First-principles data

compound  symmetry  case  method  shortest C-Ni interatomic distance [Å]  displacement of C from the ideal lattice site [Å]
NiAl  Pm-3m  Mn_Al–C_Ni pair with C off-center, CsCl-type structure, 108-site supercell, pair separation 1.90 Å, lattice-site separation 2.48 Å, 3 shared host neighbors, C coordinated by 1 Ni and 3 Al  r2SCAN  1.92  1.18